Calculated properties

AgLiO₂ in #12 (external pressure of 10 GPa) was studied in CHGNet 0.3.0 (machine-learned potential), where its average volume per atom equals 9.9 Å³ per atom. C₂TaZr in #123 was studied in GGA-PBE, where its density of states N(E) averaged over approximately E_F ± 0.2 eV equals 0.288 states/eV per atom and its mean Fermi speed equals 7.484 10⁵ m/s.